Computed values

Task: estimate the vdW-DF-cx result for ordered Zr0.5Ti0.5SSe (space group P2/m).
Answer: near-Fermi-level density of states (DOS, window half-width ≈ 0.4 eV) 0.222 states/eV per atom

Task: estimate the LDA result for a Bi-for-Se substitution (site 4 of 6) in ordered Sn0.5Ge0.5Se0.75Te0.25 (space group Pm) (substitution level 1/12) (remark: doubtful: it includes the strain energy of another functional's geometry).
Answer: substitutional energy 1.59 eV

Task: estimate the r²SCAN result for EuHg3 (space group P63/mmc) (remark: not the ground state).
Answer: near-Fermi-level density of states (DOS, window half-width ≈ 0.2 eV) 0.640 states/eV per atom, spin polarisation near the Fermi level 24.30 %, isotropic shear modulus μ (Hill approximation) 10.42 GPa, E_VRH 28.89 GPa, C11 51.79 GPa and C12 38.42 GPa

Q: What does HSE06 give for a neutral As vacancy defect (site 3 of 3) in Ga7As6Sb (space group I-4m2) (supercell size: 28 atoms, reference: pure elements) (remark: doubtful: it includes the strain energy of another functional's geometry)?
A: The formation energy E_f is 3.34 eV.